Calculated properties

At the r2SCAN meta-GGA level, the Mg-Pd-Sn compound MgPd₂Sn in P4/mmm, tetragonal shows a computed band gap of 0.00 eV. At the r2SCAN meta-GGA level, the (110) surface of barium rhodium tantalum oxide Ba₂RhTaO₆ in P4/mmm, tetragonal shows a surface energy γ of 1.34 J/m². At the r2SCAN meta-GGA level, the Co-Cu-Ga compound CoCuGa in P2/m, monoclinic shows a net magnetic moment μ of 0.00 μB/atom. According to VASP (PBEsol with hybrid band edges), ZnTe doped with lithium (10^18 cm⁻³) and aluminum (10^20.6 cm⁻³) at a growth temperature of 1000 °C and an anion share of 0.4 has a log₁₀ of the free-hole density n_h in cm⁻³ of 16.63, a log₁₀ of the solute saturation concentration in cm⁻³ of 21.17 and a dopant chemical potential relative to saturation of -0.0926 eV.